DFT results

Compound & System & Theory & Remark & Isotropic ¹³⁹La hyperfine coupling a [MHz] & Axial ¹³⁹La hyperfine coupling b (A∥ = a + 2b) [MHz] \\
\hline
A-lanthanum sesquioxide & Zn$_{La}$, charge -2, spin 1/2, about Cs symmetry, nucleus: La with 7 O at 2.38 to 2.74 Å, 5.51 Å from the atom with the most spin, mean of 2 alike & r2SCAN on HSE06 geometries & this charge is never the stable one; the isotropic part lacks core polarization & 25.6 & 1.16 \\